r2SCAN+rVV10 predicts that a surface Ge atom (bonded to 3 Ge, and to Ga of the adsorbate; 0.1 Å above the adsorbate-free surface's top heavy atom) beside the adsorbed product of the step Ge-H* + GaMe3 → Ge-GaMe2* + CH4 on H-covered Ge(100)-p(2×1) with all dimers doubly occupied (one H per dimer Ge) (coverage 0.78 per nm²) (remark: the product may have lower forms) has a shortest Ge-Ge bond distance of 2.46 Å, a longest Ge–Ge bond of 2.52 Å and a Ge(surface)-Ga(adsorbate) bond distance of 2.45 Å.